Simulation summary

Formula	Space group	System	Method	Remark	Result
O interstitial in amorphous In-Ga-O (In:Ga = 1:1)	-	charge -1, with O bonded to Ga at 1.91 Å, Ga at 1.93 Å, In at 2.27 Å	DFT-r2SCAN	a learned potential made the glass; a lower form of another sort isn't counted	Bader charge of that O -1.06 e
Ru	P6<sub>3</sub>/mmc	atomic chlorine adsorbed on the (0001) surface, unreconstructed, with the A step (close-packed, with a square microfacet), on the vicinal (01-19) surface with terraces 10.5 Å wide on average, between A and B steps in turn, one Cl per 8.1 Å of step, with Cl at the step, bonded to 1 Ru of the step's edge	DFT-PBEsol	-	height above the unrelaxed step edge 1.82 Å; offset from the unrelaxed step edge towards the lower terrace 1.07 Å; shortest Cl-Ru distance 2.23 Å
V_O at the 180° (010) domain wall in orthorhombic Pca2_1 Hf<sub>0.5</sub>Zr<sub>0.5</sub>O<sub>2</sub>	-	with the tetragonal pattern reversed and the polar layers in register, which is locally Pbca, cations ordered in planes that alternate along c, at +1% biaxial strain across the polar axis, charge 0, defect at (0.25, 0.25, 0.25) of the non-polar parent's cell, 4-fold O site, one defect per 53 Å² of wall	HSE06 on r2SCAN+rVV10 geometries	not checked against measurements	binding energy to the wall (positive if they attract) 0.014 eV; size of its energy difference between the two domains 0.016 eV
amorphous GaZnO_x (Ga/Zn = 1/2)	-	Ga atom (neighbours O at 1.81, 1.84, 1.90 and 1.95 Å; nearest metal Zn at 2.79 Å; 4.5 Å from the defect) at an O vacancy holding one H (charge 0; as H on metal; the missing O was bonded to 1 Ga and 3 Zn; nearest metals Ga at 1.8 Å, Zn at 2.1 Å, Zn at 2.2 Å, Zn at 3.0 Å and Ga at 3.3 Å)	LAK on r2SCAN geometries	not checked against measurements; a learned potential made the glass; the isotropic part lacks core polarization; this form is never the stable one in HSE06	isotropic ⁶⁹Ga hyperfine coupling 40.5 MHz; principal ⁶⁹Ga hyperfine value (smallest in size) 38.8 MHz; principal ⁶⁹Ga hyperfine value (middle in size) 39.0 MHz; principal ⁶⁹Ga hyperfine value (largest in size) 43.6 MHz
gas-phase dissociative electron attachment e⁻ + AlMe2(NMe3) → AlMe(NMe3) + CH3⁻	-	-	CCSD(T)//ωB97X-D3(BJ)	not checked against measurements	thermochemical threshold energy at 0 K 2.26 eV
amorphous InZnO_x (In/Zn = 2/1)	-	In atom (neighbours O at 2.09, 2.11 and 2.12 Å; nearest metal Zn at 3.13 Å; 2.4 Å from the defect) with the most spin in its sphere at an O vacancy (charge +1; the missing O was bonded to 1 In and 3 Zn; nearest metals Zn at 1.9 Å, Zn at 2.4 Å, In at 2.4 Å, Zn at 2.5 Å and In at 3.3 Å)	DFT-r2SCAN	not checked against measurements; a learned potential made the glass; this method's Ga and In couplings were 30 to 70% too small in two measured radicals; the isotropic part lacks core polarization; this form is never the stable one in HSE06	isotropic ¹¹⁵In hyperfine coupling 3873 MHz; principal ¹¹⁵In hyperfine value (smallest in size) 3780 MHz; principal ¹¹⁵In hyperfine value (middle in size) 3781 MHz; principal ¹¹⁵In hyperfine value (largest in size) 4058 MHz
gas-phase reaction Pd(PMe3)2 → Pd(PMe3) + PMe3	-	-	a collision-limit estimate on CCSD(T)//PBE0-D3(BJ)	not checked against measurements	log10 of an upper bound on the high-pressure rate constant in s⁻¹ (200 °C) -0.4; log10 of an upper bound on the high-pressure rate constant in s⁻¹ (300 °C) 2.9; log10 of an upper bound on the high-pressure rate constant in s⁻¹ (400 °C) 5.1
reaction Ir(MeCp)* → Ir(cyclo[C(CH2)CHCHCHCH])* + H* on Ir(111)	-	-	r2SCAN+rVV10//rev-vdW-DF2	this method puts whole depositions too far uphill	reaction energy (each species adsorbed separately) 0.01 eV
the gas-phase dissociation BMe2(NHMe)⁺ → BMe2⁺ + NHMe	-	-	ωB97M-V//ωB97X-D3(BJ)	not checked against measurements	dissociation energy at 0 K 2.52 eV
reaction Rh(acac)3* → Rh(CH3C(O)CHC(CH2)O)(acac)2* + H* on Rh(111) precovered with 3.8 CO per nm²	-	1.57 nm² cell, acac: acetylacetonate	RPBE//rev-vdW-DF2	the barrier may be too high, as the path starts above the reactants' lowest state; the reactant is unbound in this method, so this means little	activation barrier from the adsorbed reactant 0.15 eV
alpha-MoSi<sub>2</sub>	I4/mmm	Au dopant on a Mo site	DFT-PBEsol	not checked against measurements	change in formation energy at a hydrostatic volume change of -1.5% 126 meV; change in formation energy at a hydrostatic volume change of +1.5% -126 meV; change in formation energy at -2% biaxial strain in the (001) plane 352 meV; change in formation energy at +2% biaxial strain in the (001) plane -416 meV; change in formation energy at -1% strain under uniaxial stress along [100] 62 meV; change in formation energy at +1% strain under uniaxial stress along [100] -80 meV
wurtzite Al<sub>0.67</sub>Sc<sub>0.33</sub>N with 8.33% Y on the cation sublattice	-	(0001) film at -3% biaxial strain, one quasi-random Al28Sc16Y4N48 cell, single domain	DFT-PBEsol	the same calculation in r2SCAN+rVV10 missed its lab check	piezoelectric constant d33,f of a clamped film (along its normal) 7.88 pm/V
the gas-phase reaction ZnCl2 → ZnCl + Cl	-	-	a collision-limit estimate on CCSD(T)//PBE0-D3(BJ) with Lindemann falloff	not checked against measurements	log10 of an upper bound on the rate constant in s⁻¹ (300 °C, in 100 Pa of N2) -27.8
amorphous InGaZnO<sub>4</sub> with a surface OH concentration of 6.9 per nm²	-	reaction O-H* + O-BCl2* → (O)2BCl* + HCl (later ligand exchange; following O-H* + BCl3 → O-BCl2* + HCl; the grafted B is bonded to one O and one OH of the surface), 1.16 nm² cell	ωB97M-V//r2SCAN+rVV10	not checked against measurements; one patch of a glass that a learned potential made	desorption energy of the gaseous product 0.42 eV
Ca-doped tetragonal (P42/nmc) HfO<sub>2</sub> with Ca on 3.12% of cation sites and compensating vacancies on 1.56% of O sites	-	clamped to the polar phase's (111) plane at -1% biaxial strain, in its own lowest orientation, one quasi-random Hf31CaO63 cell	r2SCAN+rVV10	this method missed its lab check; the tetragonal cell is distorted, and is tetragonal only on average	energy relative to the polar Pca21 film 46.0 meV per formula unit
interstitial Al atom in amorphous SiOC with 9% C and no H	-	charge +2, mean over cells' lowest sites	DFT-r2SCAN	the glass is a bond-switching model	Bader charge of Al 2.08 e; net spin moment 1 μB